Computed values

At the TM level, Y2NiN2 [I4/mmm] shows a density of states within about 0.4 eV of the Fermi level of 0.325 states/eV per atom.
According to DFT-HSE06, As substituting for P in LiEuPSe4 [Ama2] (16.7% As) has a density of states within about 0.4 eV of the Fermi level of 0.003 states/eV per atom, a net spin moment of the cell of 42 μB and a largest spin moment on one atom of 6.962 μB.
According to DFT-r2SCAN, a vanadium-for-Mn substitution in MnCoGe [P6_3/mmc] (16.7% V) (remark: doubtful) has a density of states within about 0.4 eV of the Fermi level of 0.624 states/eV per atom, a spin polarisation near the Fermi level of -12.23 %, a net spin moment of the cell of 19.36 μB and a largest spin moment on one atom of 3.452 μB.
According to DFT-PBEsol, Ba4Se2IBr [P2/m] has a density of states within about 0.4 eV of the Fermi level of 0.436 states/eV per atom.
According to DFT-PBEsol, a Ta-for-Pt substitution in fluorite-type PtSn2 (1 in 8) has a density of states within about 0.4 eV of the Fermi level of 0.441 states/eV per atom.
At the DFT-r2SCAN level, a neutral Zr vacancy in LaZr2Ir2 [I4/mmm] (25-atom cell) shows a density of states within about 0.4 eV of the Fermi level of 0.802 states/eV per atom.
At the DFT-PBEsol level, a neutral La-on-Al antisite (next to 12 Al, 1 La and 1 Rh) in LaRhAl11 [P-1] (26-atom cell) shows a density of states within about 0.4 eV of the Fermi level of 0.434 states/eV per atom.
At the DFT-r2SCAN level, an Ag-for-Cu substitution in CaCu2O3 [Pmmn] (1 in 16) (remark: doubtful: the cells may differ in a second way, such as a distortion that only some of them made, so their differences needn't come from the stated change) shows a density of states within about 0.4 eV of the Fermi level of 0.236 states/eV per atom.
According to DFT (LDA), a neutral Al-on-Cu antisite (next to 3 Al and 9 Cu) in Ag3Cu2Al3 [P3m1] (32-atom cell) has a density of states within about 0.4 eV of the Fermi level of 0.322 states/eV per atom.
According to SCAN+rVV10, a Cl-for-C substitution (site 4 of 4) in Ta2TiC3 [P-3m1] (1 in 24) has a density of states within about 0.4 eV of the Fermi level of 0.236 states/eV per atom.
At the mBEEF level, YAu2 [I4/mmm] shows a density of states within about 0.4 eV of the Fermi level of 0.351 states/eV per atom.
According to mBEEF, a neutral Mg vacancy in MgHfCuZn [F-43m] (32-atom cell) has a density of states within about 0.4 eV of the Fermi level of 0.388 states/eV per atom.
At the r2SCAN+D3(BJ)+SOC level, a neutral Cu-on-Ge antisite (site 1 of 3) in Ca2Cu3AlGe4 [P-4m2] (30-atom cell) shows a density of states within about 0.4 eV of the Fermi level of 0.263 states/eV per atom.
At the DFT (LDA) level, Re substituting for Si (next to 6 Co and 3 Ti) in TiCoSi [P31m] (1 in 9) shows a density of states within about 0.4 eV of the Fermi level of 0.848 states/eV per atom.
At the DFT-HSE06 level, LaIr6Sn4 [P-6m2] shows a density of states within about 0.4 eV of the Fermi level of 0.323 states/eV per atom.
According to r2SCAN+rVV10, VMo2TaS8 [Pmm2] has a density of states within about 0.4 eV of the Fermi level of 0.469 states/eV per atom.